Simulation summary

Formula  Symmetry  Method  Remark  Result
RuSe2 (ruthenium diselenide)  Pa-3  hybrid DFT (HSE06)  -  frequency of the highest optical mode at Γ calculated with the HSE06 hybrid functional, neglecting LO–TO splitting 296 cm-1; HSE06 integrated intensity of the strongest infrared band 518 km/mol per formula unit; summed intensity of all IR-active modes per unit volume with the HSE06 hybrid functional 12.00 km/mol per Å³; fraction of the total IR intensity in the strongest line (HSE06) 83 %; wavenumber of the most intense infrared band calculated with HSE06 296 cm-1
Mg4RhPt6As6  Im-3m  DFT (r2SCAN)  -  heat of formation -0.56 eV atom⁻¹
Co2Be11  I-43m  DFT (r2SCAN)  -  net magnetic moment μ 0.00 μ_B/atom
SmHfZr4GeNbO16  P2  DFT (r2SCAN)  4f moments left out  net magnetic moment μ 0.00 μ_B/atom